4H-SiC, nearest-neighbor Hᵢ–B_C pair
functional: DFT (r2SCAN)
metastable double acceptor level (2-/1-) above E_v: 1.93 eV

α-Al₂O₃, nearest-neighbor Vac_O–Ge_Al pair
functional: DFT (r2SCAN)
remark: Ge_Al–v_O can rearrange into a lower defect
metastable triple donor level (2+/3+) above E_v: 1.48 eV
metastable double donor level (1+/2+) above E_v: 1.45 eV

β-Ga₂O₃, nearest-neighbor Zn_Ga–S_O pair
functional: hybrid DFT (HSE06)
metastable donor level (0/1+) above E_v: 2.23 eV
metastable donor level (0/1+) below E_c: 1.95 eV
metastable acceptor level (1-/0) above E_v: 1.70 eV
metastable acceptor level (1-/0) below E_c: 2.49 eV

monoclinic HfO₂, nearest-neighbor C_O–C_O pair
functional: DFT (r2SCAN)
remark: C_O–C_O(+6) may not be converged; a level of C_O–C_O may be missing
metastable transition level (6+/7+) above E_v: -0.58 eV
metastable transition level (5+/6+) above E_v: 1.99 eV